- CoGeN2 (space group P63/mmc): DFT (r2SCAN) lowest zone-centre optic mode frequency (negative when imaginary) 78.25 cm⁻¹
- HfPtPdAg (space group I-4m2): hybrid DFT (HSE06) elastic constant C13 151.5 GPa, elastic constant C33 278.9 GPa, elastic constant C44 99.67 GPa, isotropic Poisson ratio (VRH) 0.316, polycrystalline longitudinal elastic wave velocity v_l 4.389 km s⁻¹, v_t (polycrystal) 2.278 km s⁻¹